DFT results

DFT-r2SCAN predicts that Y2IrPd3Ge4 (P4mm, #99) has a real permittivity ε′ at 633 nm of -6.4 and an imaginary part of the relative permittivity at 633 nm of 11.